Rb3NiNp2O9 (P-3m1); r2SCAN+U; magnitude of ms(Ni) with SOC: 1.70 μ_B; magnitude of ms(Np) with SOC: 0.54 μ_B
AgVICl6 (P1); r2SCAN+rVV10; magnitude of ms(V) with SOC: 0.91 μ_B; total spin magnetic moment with spin-orbit coupling: 1.00 μB per formula unit
MgTi2CoIr2Ga2 (P-4m2); r²SCAN; magnitude of ms(Co) with SOC: 1.63 μ_B
Na3LaPu2S6 (C2/m); r²SCAN; magnitude of ms(Pu) with SOC: 4.57 μ_B; total spin magnetic moment with spin-orbit coupling: 9.71 μB per formula unit
FeIrZn (Imm2); r²SCAN; magnitude of ms(Fe) with SOC: 3.20 μ_B; magnitude of ms(Ir) with SOC: 0.58 μ_B; total spin magnetic moment with spin-orbit coupling: 3.69 μB per formula unit
CsTl2CrCl6 (P21/c); r2SCAN+U+rVV10; magnitude of ms(Cr) with SOC: 2.74 μ_B; total spin magnetic moment with spin-orbit coupling: 3.00 μB per formula unit
Tl2AgNpS4 (P2/m); r²SCAN; magnitude of ms(Np) with SOC: 2.41 μ_B; magnitude of ms(S) with SOC: 0.11 μ_B
Zr2FeSb (P21/m); r²SCAN; magnitude of ms(Fe) with SOC: 2.22 μ_B